Calculated properties

We ran r²SCAN on Rh2MnPb (Fm-3m) and found that its site moments (Rh) is 0.49 μB and its site moments (Mn) is 4.08 μB.

When Rb2CuCl4 (Cmce) is calculated with r2SCAN+U+rVV10, the site moments (Cu) is 0.59 μB.

We ran r²SCAN on MnPd4PtAs (P4/mmm) and found that its site moments (Mn) is 4.24 μB, its site moments (Pd) is 0.06 μB and its site moments (Pt) is 0.14 μB.

We ran r2SCAN+U on CuMgCoF6 (C2/c) and found that its site moments (Cu) is -0.79 μB and its site moments (Co) is 2.60 μB.